{"compound": "HfZrO4", "space_group": "Pc", "system": "Sr-W pair (Sr_Hf–W_Hf), polar orthorhombic phase, Hf and Zr in alternate (001) planes, charge -2, spin 1, about C1 symmetry, nucleus: Sr with 8 O at 2.26 to 3.02 Å, part of the defect, 3.71 Å from the atom with the most spin", "method": "HSE06", "remark": "the isotropic part lacks core polarization", "strontium-87 hyperfine tensor eigenvalue closest to zero [MHz]": -0.06, "strontium-87 hyperfine tensor eigenvalue with the middle absolute value [MHz]": -0.13, "⁸⁷Sr A-tensor principal value A3 (ordered by increasing magnitude) [MHz]": -0.51}
{"compound": "rhombohedral InGaZnO4 (R3m) with As substituting for 11.1% of the Ga (1.4×10²¹ dopants per cm³)", "system": "crystal with separate Ga and Zn layers, neutral dopants in a periodic supercell, undoped r2SCAN lattice parameters, Cs site symmetry, without SOC", "method": "LAK on r²SCAN geometries", "remark": "not checked against measurements; another form is close in energy, and other methods may prefer it; the conduction band edge is ill-defined", "E(lowest split CBM level, doped) − E_CBM(undoped) [eV]": -1.068, "spectral weight of the lowest sublevel of the split CBM [%]": 44, "change in energy on doping of the second-lowest level arising from the conduction band edge splitting [eV]": 0.628, "spectral weight of the second-lowest CBM-derived level [%]": 55}
{"compound": "BN", "space_group": "F-43m", "system": "recoiling B atom, bonded to 4 N, 184-atom cell at 0 K, kicked along [-1 1 0.2], 43° from pointing at a bonded neighbour, on a line that passes 0.3 Å from the B atom 2.5 Å ahead, one trajectory after a recoil of 117 eV", "method": "r²SCAN molecular dynamics", "instantaneous KE of the primary recoil (t = 1.98 fs) [eV]": 106.86, "instantaneous KE of the primary recoil (t = 2.99 fs) [eV]": 99.86, "instantaneous KE of the primary recoil (t = 4.59 fs) [eV]": 68.05, "instantaneous KE of the primary recoil (t = 6.85 fs) [eV]": 51.79, "instantaneous KE of the primary recoil (t = 10.2 fs) [eV]": 46.50, "instantaneous KE of the primary recoil (t = 15.04 fs) [eV]": 0.77}
{"compound": "Pd2Si", "space_group": "P-62m", "system": "Fe2P-type, uniaxial tension along [2-1-10], other stress components relaxed", "method": "r2SCAN", "σ_true (tension, ε = 13.8%) [GPa]": 7.26, "σ_true (tension, ε = 14.3%) [GPa]": 7.29, "σ_true (tension, ε = 15%) [GPa]": 7.24, "σ_true (tension, ε = 17.5%) [GPa]": 6.71}
{"compound": "amorphous HfO2 surface with OH at an areal density of 6.7 nm⁻²", "system": "C atom (bonded to 3 H and N) of intact adsorbed MeNH2, adsorbate coverage of 0.84 per nm²", "method": "PBEsol ΔSCF on r²SCAN+rVV10 geometries", "remark": "its lab check passed, but had no case like this; one small patch, and a learned potential made the glass", "C 1s core ionization energy (relative to the vacuum level of the surface with no adsorbate, calibrated using one experimental peak) [eV]": 290.70}
{"compound": "bare W(100)", "system": "one impact of a neutral 25 eV He atom, incident along the normal, on a line that passes 0.55 Å from W at the top and 1.49 Å from W 1.5 Å below the top, slab at 0 K, at the moment of the greatest force on the projectile", "method": "r2SCAN", "remark": "not checked against measurements; one trajectory, not a mean", "potential energy referenced to the undisturbed surface and a distant projectile [eV]": 18.53}
{"compound": "ZrN", "space_group": "Fm-3m", "system": "freestanding (110) thin film (t = 1.78 nm), thickness of 11 atomic planes", "method": "RPBE on rescaled r²SCAN geometries", "Fermi-level DOS per atom [states/(eV atom)]": 0.445}
{"compound": "step in which adsorbed IrF6 and adsorbed Si react to give adsorbed IrF5 and adsorbed SiF on Ir(100)", "method": "harmonic transition-state theory on rev-vdW-DF2", "remark": "this method missed its lab check on barriers; the path may rise further; only an estimate, as no saddle converged", "log10(kf/s⁻¹) at 200 °C, per site at unit coverages": 11.1, "log10(kf/s⁻¹) at 300 °C, per site at unit coverages": 11.3, "log10(kf/s⁻¹) at 400 °C, per site at unit coverages": 11.5, "base-10 logarithm of the per-site reverse rate constant in s⁻¹ at 300 °C and unit coverages": -16.1}
{"compound": "hydroxylated α-cristobalite SiO2(101) (single silanols, 4.9 OH/nm²)", "system": "band of the antisymmetric Hf-O stretch of OH bonded to Hf (mixed with the bend of OH bonded to Hf; one mode per cell) at the reacting site before the step O-Hf(C5H5)(OH)2* + H2O → O-Hf(OH)3* + CpH (earlier: HfCp(NMe2)3 binds at O-H and loses NMe2 as HNMe2, then H2O replaces the grafted group's NMe2 with OH, releasing HNMe2 (twice)), cell area 1.6 nm²", "method": "PBEsol", "remark": "not checked against measurements; rough, from few k-points", "total in-plane IR intensity per cell (both components added) [km/mol]": 73}
{"compound": "second intermediate in the aqueous cleavage of the Zr-O bond of Zr(OH)3-OZr(OH)3 (a cluster model of ZrO2) by HF2⁻ with NH4⁺", "system": "3 further explicit waters, etchant at 1 mol/L, its parts already together, a path on which the metal first binds the new group; at this point: with the bond whole and a new group other than water on the metal", "method": "ωB97M-V/SMD//B3LYP-D4", "Wiberg bond index of the Zr–O bond to the leaving group": 0.88}
{"compound": "gaseous SiH2FCl", "system": "name: chlorofluorosilane", "method": "binary-encounter-Bethe (BEB) theory on G0W0 levels//ωB97X-D3(BJ)", "remark": "not checked against measurements", "total electron ionization cross section at 200 eV [Å²]": 6.09, "total electron ionization cross section at 500 eV [Å²]": 3.63, "total electron ionization cross section at 1000 eV [Å²]": 2.21}
{"compound": "β-Si3N4(0001) surface terminated with 6.0 NH2 and 6.0 NH per nm²", "system": "band of the symmetric N-H stretch of weakly hydrogen-bonded NH2 bonded to Hf and Si (one mode per cell) at the reacting site before the step N-HfCl2(NH2)* + NH3 → N-HfCl(NH2)2* + HCl (earlier: HfCl4 binds at N-H and loses Cl as HCl, then NH3 replaces the grafted group's Cl with NH2, releasing HCl), cell area 1.5 nm²", "method": "r²SCAN+rVV10", "remark": "not checked against measurements", "surface-normal component of the infrared intensity per cell [km/mol]": 1.0}
{"compound": "CH3CHCH2* ⟶ CH2CHCH2* + H* on a 15.8 nm⁻² Si-precovered, Si-terminated PtSi(011) surface (b < a < c)", "system": "surface cell area 1.58 nm²", "method": "r²SCAN+rVV10//rev-vdW-DF2", "remark": "not checked against measurements; the surface itself rearranges; the layer rearranges into a lower form than its reference; an adsorbed state may be short-lived; the search may have missed a lower arrangement of the layer", "ΔE_rxn (species adsorbed separately) [eV]": 0.21}
{"compound": "a Si dangling bond (backed by two Si and one O) near the interface of HfSiO4 on Si(001)", "system": "0.7 Å into the Si from interface 1, the upper (001) face of Si against HfSiO4, total charge 0, reaction: Si-H + HCl → Si-Cl + H2", "method": "HSE06", "remark": "one path at one site in one model; the products have a lower arrangement; not checked against measurements", "reverse reaction barrier [eV]": 1.48, "ΔE = E_final − E_initial [eV]": -0.75}
{"compound": "ZrSi2", "space_group": "Cmcm", "system": "vacancy-mediated migration of Na, on Si's site, paired with a Si vacancy, axes c < a < b, rich limits from the pure elements or spontaneous vacancy formation, competing phases ignored", "method": "r2SCAN", "remark": "this method missed its lab check; diffusion in real samples may be far faster", "diffusion activation energy at the equilibrium vacancy concentration under Zr-rich conditions [eV]": 1.29, "diffusion activation energy at the equilibrium vacancy concentration under Si-rich conditions [eV]": 2.08}
{"compound": "amorphous mixed oxide of indium, gallium and zinc in the atomic proportions 1:1:2", "system": "O atom (bonded to 1 In, 1 Ga and 1 Zn; 3.81 Å from the defect) at interstitial H (charge -1; as a hydroxyl; nearest metals Zn at 2.4 Å, Zn at 2.5 Å, Zn at 2.5 Å, Ga at 2.5 Å and Zn at 2.9 Å)", "method": "r2SCAN", "remark": "such values missed their lab check; a learned potential made the glass; it may ionize in a larger cell; metals trap two of the electrons, and in HSE06 such forms are almost never as stable as charge +1", "¹⁷O quadrupole coupling constant (C_Q) [MHz]": 4.29, "η (EFG)": 0.48}